DFT results

At the HSE06 level, an AgY4Zn(110) slab (space group P4/mmm, #123) (film thickness 7.5 Å) shows a work function of 3.0 eV.

According to PET-OMat-S (machine-learned potential), Ge2Mn3 (space group R-3m, #166) has a G_VRH of 71.88 GPa, an E_VRH of 174.5 GPa, a C11 of 243.4 GPa, a C12 of 89.32 GPa, a C13 of 16.28 GPa and a C33 of 202.3 GPa.

At the HISS level, a BaCrS2(100) slab (space group P4/nmm, #129) (film thickness 6.8 Å) shows a magnetization M of 1.0 Bohr magnetons per atom.

At the WC level, Cu4Ge2Hg2STe7 (space group P1, #1) (remark: doubtful: it includes the strain energy of another functional's geometry) shows a mixing enthalpy with respect to Pmn21 Cu2HgGeS4 and Pmn21 Cu2HgGeTe4 of 11.52 meV atom⁻¹.

According to r2SCAN+D3(BJ)-ATM, a neutral H vacancy in Rb3PoH (space group R-3m) (35-atom cell) has a total spin moment per cell of 1 μ_B and a largest on-site spin moment of 0.021 μ_B.

At the r2SCAN+SOC level, an AlGaPt2Sr(100) slab (space group I-4m2, #119) (film thickness 6.3 Å) shows a density of states within about 0.2 eV of the Fermi energy of 0.411 states/eV per atom.

According to r2SCAN, Zn substituting for Al (site 2 of 3) in Ga2Al3PAs4 (space group R3m) (1 in 21) has a calculated widest DOS gap near the Fermi level E_F of 1.529 eV and a calculated HOMO-LUMO gap of 0.000 eV.

At the PBEsol level, Nb6Ru7 (space group R-3m, #166) shows a density of states within about 0.4 eV of the Fermi energy of 1.154 states/eV per atom, a G_VRH of 89.74 GPa, an E_VRH of 241.5 GPa, a C11 of 401.3 GPa, a C12 of 207.6 GPa and a C13 of 179.9 GPa.

At the HSE06+D3(BJ) level, a 2D sheet of MnS6V2 (space group C2/m, #12) (1L) (remark: doubtful) shows a magnetization M of 0.1 Bohr magnetons per atom.

At the MACE-MPA-0 (machine-learned potential) level, Ta incorporated on the Zr sublattice in Pt5SbZr (space group P4/mmm, #123) (1 of 4 replaced) shows a substitution energy E_sub of 1.4 eV.

At the WC level, an AlCu6(10-11) slab (space group R-3m, #166) (film thickness 11.2 Å) shows a density of states within about 0.2 eV of the Fermi energy of 0.328 states/eV per atom.

According to PET-MAD-S 1.6 (machine-learned potential), BaBiGePt2 (space group P21/m, #11) has a G_VRH of 23.65 GPa, an E_VRH of 64.49 GPa, a Poisson's ratio (Voigt–Reuss–Hill average) of 0.364, a polycrystalline longitudinal sound velocity of 3.109 km/s, a polycrystalline transverse sound velocity of 1.439 km/s and an elastic Debye temperature θ_D of 168.4 K.

According to PBEsol, a Ge2Pd2Pt(100) slab (space group Cmc21, #36) (film thickness 7.6 Å) has a work function of 4.7 eV.

According to HSE06, an AuZnZr2(110) slab (space group P4/mmm, #123) (film thickness 4.4 Å) (remark: doubtful: it includes the strain energy of another functional's geometry) has a surface formation energy of 1.6 J/m².

According to r2SCAN, a Ca2F8Rh(001) slab (space group C2/m, #12) (film thickness 12.7 Å) has an E_vac − E_VBM of 6.5 eV.

At the r2SCAN level, an Al2Ca3Ge4(110) slab (space group C2/m, #12) (film thickness 11.5 Å) shows a work function of 3.4 eV.

According to HISS, S3SeW6 (space group Amm2, #38) (remark: doubtful: it includes the strain energy of another functional's geometry) has a mixing enthalpy with respect to I4/mmm W3S2 and I4/mmm W3Se2 of 17.67 meV atom⁻¹.

According to PBEsol, Cu2Ga4P2SeS3 (space group C2) has a volume per atom of 19 Å^3/atom.

According to PBEsol+DMFT, a neutral vacancy on the Se sublattice (next to 4 Co) in Co5NiSe8 (space group I-4m2, #119) (calculated in a cell of 28 atoms) has a largest lasting magnetic moment of any d shell in the paramagnetic regime of 1.703 μ_B and a maximum equal-time d-shell moment of 1.891 μ_B.

According to r2SCAN, a neutral vacancy on the Pd sublattice (site 1 of 5) in Pd12SbSc3 (space group P4/mmm, #123) (calculated in a cell of 32 atoms) has a density of states within about 0.4 eV of the Fermi energy of 0.429 states/eV per atom.

According to RS-DDH, BrSbSr2 (space group R-3m, #166) has a calculated widest DOS gap near the Fermi level E_F of 1.766 eV and a calculated HOMO-LUMO gap of 1.766 eV.

At the PBEsol level, Sn incorporated on the Si sublattice (next to 4 Hf and 4 Si) in HfSi2 (space group C2/c, #15) (1 of 20 replaced) shows a density of states within about 0.4 eV of the Fermi energy of 0.269 states/eV per atom.

According to r2SCAN, a neutral vacancy on the Cu sublattice in Ag6Cu (space group I4/mmm, #139) (calculated in a cell of 35 atoms) has an average nearest-neighbor outward relaxation at the defect site of -0.025 angstrom and a maximum host-atom displacement Δr_max of 0.100 angstrom.

According to HSE06, a neutral vacancy on the Ti sublattice (site 3 of 4) in Sb2Ti8Zn (space group P-1, #2) (calculated in a cell of 33 atoms) (remark: doubtful: the average over energy may be far from the value at the Fermi level itself, and can even change the other way) has a density of states within about 0.4 eV of the Fermi energy of 0.737 states/eV per atom.

At the LDA level, a Rh2O3(II)-type In2O3(010) slab (film thickness 5.5 Å) shows an electron affinity of 6.1 eV. Experimentally, In2O3 (Ia-3) has an electron affinity of 4.5 eV.

At the HSE06 level, Ag5Cu (space group Amm2, #38) shows a density of states within about 0.4 eV of the Fermi energy of 0.247 states/eV per atom.

At the MACE-MPA-0 (machine-learned potential) level, CoGaLiTa (space group F-43m, #216) shows a volume per atom of 13 Å^3/atom.

At the PBEsol level, Al4LaSc (space group Pmma, #51) shows a density of states within about 0.4 eV of the Fermi energy of 0.569 states/eV per atom.

At the SevenNet-l3i5 (machine-learned potential) level, AuPd8Zn2 (space group C2/m, #12) shows a formation energy from the elements of -0.3 eV atom⁻¹.

According to r2SCAN+SOC, a C2NTaZr2(11-20) slab (space group P3m1, #156) (film thickness 6.5 Å) has a work function of 3.3 eV.

At the HSE06 level, V3Mo (space group Fm-3m) shows a density of states within about 0.4 eV of the Fermi energy of 1.136 states/eV per atom.

According to HSE06, a neutral vacancy on the Cu sublattice (site 1 of 4) in Cu8In3Mg (space group P3m1, #156) (calculated in a cell of 36 atoms) has a density of states within about 0.4 eV of the Fermi energy of 0.230 states/eV per atom.